Computed values

NbSn$_3$S$_8$ (Pm) | r2SCAN (remark: doubtful) | density of states within about 0.4 eV of the Fermi level: 0.169 states/eV per atom